Simulation summary

Within rev-vdW-DF2, an isolated Ti adatom on H-passivated Si(111) with one H per top-layer Si atom (incl. any reaction with the surface) (remark: the same calculation in r2SCAN+rVV10 missed its lab check; it reacts with the surface, and a lower structure may well be missing) is found to have an energy required to remove the adatom from the surface to vacuum as a free atom of 2.65 eV.